Simulation summary

With r2SCAN+rVV10, we obtain for the etch step CH2F2(g) → CH2F (on 1 La and 1 O) + F (on 3 La), with the surface's La-O formed (CH2F2 breaking its C-F bond) on hexagonal La$_{2}$O$_{3}$(0001) with no adsorbates (simulation box with 1.20 nm² in-plane area) (remark: charges from the smooth valence density) a Bader charge of the reacting La atom at the transition state of 2.13 e, a Bader charge of the reacting O atom at the transition state of -1.23 e, a Bader charge of the reacting C atom at the transition state of 0.83 e and a Bader charge of the reacting F atom at the transition state of -0.68 e.